DFT (LDA) run on tetragonal HfTiN2S [I4mm], biaxial ε∥ = +0.5%, (001) plane finished: lowest optical phonon at the zone centre (negative if imaginary) = 65.21 cm⁻¹